monoclinic HfO2, tungsten–vacancy complex (W_Hf–V_O), charge +1, spin 1/2, on the O site with 4 Hf at a mean 2.20 Å, about C1 symmetry, nucleus: O with 1 W at 1.94 Å and 2 Hf at 2.13 to 2.16 Å, 1.94 Å from the atom with the most spin by r2SCAN on HSE06 geometries (remark: the sign means little, as η is near 1) => ¹⁷O nuclear quadrupole coupling e²Qq/h 2.38 MHz
(0001)-oriented wurtzite Zn0.67Mg0.33O between short-circuited carbon-terminated TaC(111) electrodes, rock-salt TaC strained to fit a film 8 cation layers thick, ordered alloy with the less common cation in zigzag chains, sharp interfaces, single domain, polarized toward the interface in question by r2SCAN+rVV10 (remark: not checked against measurements) => vertical distance between the outermost film cations and the electrode's surface plane 2.09 Å, buckling of the interfacial electrode plane 0.03 Å, net Bader charge on the half of the electrode adjacent to the interface -3.78 e/nm², average Bader charge of the film's outermost O atoms -1.40 e, maximum height of the film's O atoms above its outermost cation plane -0.68 Å
Si(110), with one H on each top Si atom, etch step (*Si)SiF3 → *SiF + SiF2(g) (SiF2 leaving; once the site has reacted with 2 HF), 1.25 nm² cell by r2SCAN+rVV10 => Si-F distance at the transition state (a bond that the reaction forms) 2.07 Å, silicon–fluorine separation in the transition state for the bond that breaks 1.77 Å, TS bond distance of the Si–Si bond cleaved in the reaction 2.77 Å, TS imag. freq. (lower limit) 238 1/cm
CH3C adlayer on Al-terminated NiAl(100), lateral cell area: 1.0 nm² by rev-vdW-DF2 (remark: the surface itself rearranges) => work function Φ at 9.0 nm⁻² 3.96 eV, average QTAIM (Bader) charge per adsorbate at 9.0 nm⁻² -2.01 e
gaseous WC4F6O4 in the saturated vapor over solid W2(O2CCF3)4, molecules joined by long bonds, space group P-1, 1 formula unit per primitive cell, hypothetical packing copied from the Mo analogue by r2SCAN-D4//rev-vdW-DF2 (remark: the same calculation in rev-vdW-DF2 missed its lab check on differences between like compounds; melting and decomposition are ignored; this method overstates metal-organics' vapor pressures, on average over tenfold; a very soft mode may overstate the entropy and pressure) => mole fraction at the temperature giving a vapor pressure of 1 Torr 1.8e-33
aqueous deprotonation step [Te(C3H2O4)(OH)5]⁻ → [TeO(C3H2O4)(OH)4]²⁻ + H⁺, ligand, in any protonation state: malonate by ωB97M-V/C-PCM//B3LYP-D4 with no outer waters and a literature proton hydration energy (remark: the same calculation in ωB97M-V/SMD missed its lab check) => −log K_a at 25 °C 8.8
AlN, cobalt interstitial defect (Co_i), q = -1, n_def = 1 × 10²⁰ cm⁻³, no scattering by free carriers by r2SCAN + T-matrix and Boltzmann transport (remark: this method missed its lab check on dopants that give free carriers; the defect's scattering is probably a little low) => average rate of phonon scattering by defects at 2 THz 1.0 ns⁻¹, average rate of phonon scattering by defects at 3 THz 9.0 ns⁻¹, average rate of phonon scattering by defects at 4 THz 100 ns⁻¹, average rate of phonon scattering by defects at 6 THz 100 ns⁻¹, average rate of phonon scattering by defects at 8 THz 150 ns⁻¹, average rate of phonon scattering by defects at 12 THz 150 ns⁻¹
antipolar orthorhombic (Pbca) HfO2 with Sr on 3.12% of the cation sites and Mo on 3.12% of the cation sites, stress-free, one quasi-random Hf30SrMoO64 cell by r2SCAN (remark: not checked against measurements) => energy difference from the polar Pca2_1 phase, E − E(Pca2_1) -16.0 meV per formula unit
amorphous In-Zn mixed oxide with a molar In-to-Zn ratio of 5:1, In atom (bonded to 5 O; 3.15 Å from the defect) at an O vacancy with one H 3.7 Å away (charge -1; as H on metal; the missing O was bonded to 3 In; the metals nearest to the vacant site are In at 1.9 Å, In at 2.0 Å, In at 2.4 Å, In at 2.7 Å and Zn at 4.0 Å) by r2SCAN (remark: such values missed their lab check, which had only other elements; a learned potential made the glass; the structure isn't a minimum in HSE06; it may ionize in a larger cell; metals trap two of the electrons, and in HSE06 such forms are almost never as stable as charge +1) => nuclear quadrupole interaction constant C_Q(¹¹⁵In) 316 MHz, asymmetry parameter η of the electric field gradient tensor 0.82
HfZrO4 [Pc], silicon–silicon complex (Si_Hf–Si_Hf), polar orthorhombic phase, Hf and Zr in alternate (001) planes, charge -1, spin 1/2, about C1 symmetry, nucleus: Zr with 8 O at 2.15 to 2.62 Å, with the most spin by DD-PBE0 on HSE06 geometries (remark: not checked against measurements; this charge is never the stable one) => e²qQ/h (⁹¹Zr) 50.0 MHz
InAs(110) (bare), band of the antisymmetric Si-C stretch of CH3 bonded to Si (mixed with the rock of CH3 bonded to Si; one mode per cell) at the reacting site after the step SiMe3(NMe2) → SiMe3* + NMe2*, A_cell = 1.6 nm² by rev-vdW-DF2 (remark: not checked against measurements; the product may have lower forms) => infrared band strength per cell for out-of-plane polarisation 0.5 km/mol
theta-Al2O3, fluorine–nitrogen complex (F_O–N_O), -1 charge state, spin-1/2, at O sites with 3 and 4 Al neighbors at average distances of 1.83 and 1.93 Å respectively, near-C1 symmetry by DD-PBE0 on HSE06 geometries (remark: this charge is never the stable one) => total spin population on the Al atoms 0.56 electrons, total spin population on the F atoms 0.08 electrons, total spin population on the N atoms 0.00 electrons, total spin population on the O atoms 0.35 electrons
tetragonal SrTiO3 [I4/mcm], gold-for-titanium substitution (Au_Ti), μ_tot(q = +1) = 0 μB, μ_tot(q = 0) = 1 μB by HSE06 (remark: one charge is never the lowest (negative U); depends on the cell's size; may include a distortion of the host itself; such values missed their lab check) => E_rel (q = +1, from the q = 0 geometry) 1.35 eV, Huang–Rhys factor in charge state +1, starting from the geometry of charge state 0 32, accepting-mode phonon energy ħΩ for charge state +1, along the +1/0 configuration coordinate 37 meV, E_rel (q = 0, from the q = +1 geometry) 1.37 eV, Huang–Rhys factor in charge state 0, starting from the geometry of charge state +1 33, accepting-mode phonon energy ħΩ for charge state 0, along the +1/0 configuration coordinate 36 meV
amorphous Ga-Zn mixed oxide with a molar Ga-to-Zn ratio of 1:5, O atom (neighbours Ga at 1.88 Å (which has 4 O), Zn at 1.94 Å (4 O), Zn at 2.00 Å (4 O), Zn at 2.01 Å (4 O)), defect-free, melt-quenched sample 7, broadened by 1 eV, energy scale aligned to the experimental peak of ZnO by r2SCAN with half a core hole (remark: not checked against measurements; a learned potential made the glass) => cross-section at the top of the only O K-edge NEXAFS peak 1.53 Mb
Y2Si2O7 glass, reaction Si-O + HF → Si-F + H-O of one molecule with one Si-O bond, at one 1.58 Å bond chosen for a low-energy saddle point, where the Si under attack has 4 O neighbours and the leaving O has 1 Si and 2 Y, its other bonds lying at 99° and 158° to this one by rev-vdW-DF2 on r2SCAN+rVV10 geometries (remark: the same calculation in r2SCAN+rVV10 missed its lab check on reaction energies; a learned potential made the glass; other bonds change too; the search is unsure in glasses with a metal; the molecule splits at another bond first; the attacked bond doesn't fully break) => energy of reaction from the separated gas molecule and glass, negative when energetically favored -0.34 eV
product complex of the gas-phase protolysis MgCp2 + HI → MgCpI + CpH, 2S+1 = 1 by ωB97X-D3(BJ) => r(Mg–C) of the scissile bond 2.64 Å, Mayer bond order of the reaction's scissile Mg–C bond 0.27, r(H–I) of the scissile bond 3.13 Å, Mayer bond order of the reaction's scissile H–I bond 0.00, Mg–I distance (bond formed in the reaction) 2.57 Å, Mayer bond order of the new Mg–I bond made by the reaction 0.90